Computed values

When GeHf2SnSi2N8 [Pm] is calculated with DFT (PBEsol), the E_mix (ref. GeSn3Si2N8 and GeHf3Si2N8, both Pm) is -7.035 meV atom⁻¹.